Simulation summary

1. Sr2ZnBi2 [Cmc21]: hybrid DFT (HSE06) calculated direct gap Eg,dir 0.387 eV
2. Li2TlAs [Fm-3m], constrained to the Li2TlSb lattice: mTASK calculated direct gap Eg,dir 0.872 eV
3. Sr2ScNbO6 [R-3]: hybrid DFT (HSE06) calculated direct gap Eg,dir 4.735 eV
4. LaInS2 [R3m]: vdW-DF2 calculated direct gap Eg,dir 2.259 eV